Simulation summary

* uncovered Ru(0001) compared with a SiOCH surrogate, methylated amorphous SiO2 carrying 2.8 Si-bound CH3 and 1.4 OH per nm², initial uptake of bis(ethylcyclopentadienyl)ruthenium after the inhibitor methoxytrimethylsilane (100 Pa; a full layer wherever it stays), under 10 Pa of precursor: transition-state theory on optB88-vdW//r2SCAN+rVV10 (no better than guessing on published processes) (remark: r2SCAN+rVV10 missed its lab check on sticking probabilities; first steps on ideal surfaces, not a film's selectivity; one patch of a glass that a learned potential made; the limits are for a further step that takes 1 s or no time; the slab may have a lower form; this approach missed its lab check on selectivity; uptake on Ru(0001) is rough; uptake on SiOCH may be too high) lower limit of log10 of the uptake rate on Ru(0001) over that on SiOCH (150 °C) 3.9, upper limit of log10 of the uptake rate on Ru(0001) over that on SiOCH (150 °C) 7.6